Q: What does PBEsol on r²SCAN+rVV10 geometries give for perovskite SrZrO3 with 1 Mg substituting for Zr and 1 O vacancy per 8 formula units (lowest arrangement found, stress-free, space group P1, pseudocubic axes a ≤ b ≤ c) (remark: not checked against measurements)?
A: The mean Born dynamical charge of magnesium in the a direction is 1.80 e, the mean Born charge of magnesium in the b direction is 2.52 e, the avg. Mg Born effective charge (BEC, cc component) is 2.54 e, the mean Born dynamical charge of oxygen in the a direction is -2.63 e, the mean Born charge of oxygen in the b direction is -2.68 e and the avg. O Born effective charge (BEC, cc component) is -2.69 e.

Q: What does PBEsol on r²SCAN+rVV10 geometries give for rutile-phase TiO2 containing 2 Mg and 4 Sb in place of Ti atoms per 12 formula units (lowest arrangement found, stress-free, space group Pmmn, the ideal rutile cell's axes a ≤ b) (remark: not checked against measurements)?
A: The mean Born dynamical charge of magnesium in the a direction is 2.31 e, the mean Born charge of magnesium in the b direction is 2.31 e, the avg. Mg Born effective charge (BEC, cc component) is 2.79 e, the mean Born dynamical charge of oxygen in the a direction is -2.42 e, the mean Born charge of oxygen in the b direction is -2.42 e and the avg. O Born effective charge (BEC, cc component) is -2.58 e.